Computed values

diamond cubic Si, N_i, charge 0, spin 1/2, about Cs symmetry, nucleus: Si with 4 Si at 2.37 to 2.46 Å, 3.29 Å from the atom with the most spin | DD-PBE0 on HSE06 geometries (remark: the isotropic part lacks core polarization) | Si-29 contact hyperfine constant: -89.3 MHz | silicon-29 dipolar hyperfine coupling constant (A∥ − A_iso)/2: 3.08 MHz
zinc-blende SiGe in F-43m, vacancy of Si next to interstitial H, an ordered alloy, charge -2, spin 1/2, about Cs symmetry, nucleus: Si with 4 Ge at 2.41 to 2.47 Å, 2.47 Å from the atom with the most spin, mean of 2 alike | PBEsol on HSE06 geometries (remark: the isotropic part lacks core polarization) | Si-29 contact hyperfine constant: -38.5 MHz | silicon-29 dipolar hyperfine coupling constant (A∥ − A_iso)/2: -5.83 MHz
4H-SiC, B_Si–B_C, 4H polytype, charge -1, spin 1/2, on the hexagonal site of Si and the quasi-cubic site of C, about Cs symmetry, nucleus: Si with 4 C at 1.89 to 1.92 Å, 3.05 Å from the atom with the most spin | HSE06 (remark: the isotropic part lacks core polarization) | Si-29 contact hyperfine constant: -10.8 MHz | silicon-29 dipolar hyperfine coupling constant (A∥ − A_iso)/2: -2.38 MHz
beta-Si3N4, Ti_i, charge +1, spin 3/2, about S6 symmetry, nucleus: Si with 4 N at 1.72 to 1.76 Å, 3.47 Å from the atom with the most spin, mean of 6 alike | r2SCAN on HSE06 geometries (remark: the isotropic part lacks core polarization) | Si-29 contact hyperfine constant: -7.03 MHz | silicon-29 dipolar hyperfine coupling constant (A∥ − A_iso)/2: -0.34 MHz
alpha-quartz SiO2 in P3221, Ir on Si's site, charge +2, spin 1/2, about C2 symmetry, nucleus: Si with 4 O at 1.58 to 1.74 Å, 3.23 Å from the atom with the most spin, mean of 2 alike | PBEsol on HSE06 geometries (remark: the isotropic part lacks core polarization) | Si-29 contact hyperfine constant: 0.44 MHz | silicon-29 dipolar hyperfine coupling constant (A∥ − A_iso)/2: -0.44 MHz